Calculated properties

crystal & space group & system & theory & remark & result \\
\hline
Co4GeSi3 & R3 & +2% uniaxial strain along [1-100] & MACE-MPA-0 (machine-learned potential) & - & energy difference ΔE with respect to the unstrained lattice 4.019 meV/atom; σ (uniaxial, tension positive) 5.671 GPa \\
TaNb3S8 & P2/m & +1.5% biaxial strain in the (001) plane, other dimensions held & MACE-MPA-0 (machine-learned potential) & doubtful: it relaxed to a cell whose proportions differ from the given one's by over 8% & energy difference ΔE with respect to the unstrained lattice 5.773 meV/atom; average of the two in-plane principal stresses (tension taken as positive) 2.910 GPa \\